First-principles data

* Mg2ZnSeS2 in Cmc21, No. 36, V_Se: r2SCAN with HSE06 band edges (2+/0) defect level above the top of the valence band 2.04 eV, (2+/0) defect level below the bottom of the conduction band 1.77 eV, (0/1−) defect level above the top of the valence band 3.59 eV, (0/1−) defect level below the bottom of the conduction band 0.22 eV, (1−/2−) defect level above the top of the valence band 3.73 eV, (1−/2−) defect level below the bottom of the conduction band 0.08 eV